Calculations on the (11-20) surface plane of LiNiOS in P3m1 (6.0 Å thick layer) with BLYP yield a theoretical band gap of 0.0 eV.

Calculations on the (010) surface plane of tungsten ruthenium oxide (WRuO4) in Cmmm (6.8 Å thick layer) with DFT (r2SCAN) yield a theoretical band gap of 0.0 eV.

Calculations on the (010) surface of GeSnO4 in Cmmm (10.0 Å film) with DFT-PBE yield a theoretical band gap of 0.8 eV.

With DFT (r2SCAN), we obtain for Si6CSn3Ge2 in Cm a theoretical band gap of 0.0 eV.

With DFT (r2SCAN), we obtain for hafnium zirconium titanium oxide (HfZrTi2O8) in P2 a theoretical band gap of 3.5 eV.

Calculations on Mg2GaAl3O8 in R-3m with PBE+D3(BJ) yield a theoretical band gap of 4.3 eV.

With RPBE, we obtain for a sheet of WTe2 a theoretical band gap of 0.0 eV.

With PBE0, we obtain for In6WO12 in R-3 a theoretical band gap of 4.4 eV.

With PW91, we obtain for SnZnSSe in P3m1 a theoretical band gap of 1.2 eV.

With rev-vdW-DF2, we obtain for a free-standing 2D crystal of hafnium zirconium titanium selenide (HfZr2TiSe8) in P2/m (1L) (remark: doubtful: the gap is so narrow that the bands may be crossed or inverted) a theoretical band gap of 0.1 eV.

With HSE06@PBE, we obtain for Sr3Si6N2O12 in P-3 a theoretical band gap of 6.3 eV.

With DFT-PBE, we obtain for the (010) surface plane of platinum germanide (Pt3Ge) in C2/m (7.8 Å thick layer) a theoretical band gap of 0.0 eV.

With HSE06@PBE, we obtain for a free-standing 2D crystal of germanium disulphide in P4_2/nmc (1L) a theoretical band gap of 2.6 eV. Measurements on bulk GeS2 (amorphous) find an optical gap of 3.2 eV (298 K, approximate).

With HSE06@PBE, we obtain for a (11-20) film of AlBN2 (about 7 Å thick) a theoretical band gap of 3.7 eV.

With DFT-PBEsol, we obtain for the (001) surface of CrB-type ScSi in Cmcm (10.9 Å film) a theoretical band gap of 0.0 eV. As measured, bulk ScSi (Cmcm) has a band gap of 0 eV (metallic, no gap).

With PW91, we obtain for lanthanum lutetium scandium oxide (La2LuScO6) in R3 a theoretical band gap of 3.6 eV.